Calculated properties

With r2SCAN+U, we obtain for VCaP₄O₁₂ [No. 15] (remark: the magnetic order is undecided) a total magnetic moment per atom of 0.2 μB per atom.